Calculated properties

With DFT-HSE06, we obtain for N_C near the interface of SiO2 with the polar (0001) and (000-1) faces of 4H-SiC (3.9 Å into the 4H-SiC from interface 1, the Si face, (0001), of 4H-SiC against SiO2, at a site bonded to 4 Si) (remark: one site in one model; a metastable level; a charge may be bound only by the small cell; this method missed its lab check; includes rebonding) an optical transition level for charge -1 → 0 above E_V of 4H-SiC of 2.38 eV, a reorganisation energy released in charge state 0 after vertical charge transition from -1 of 0.70 eV and a mass-weighted distortion ΔQ (0/-1) of 4.6 amu^½ Å.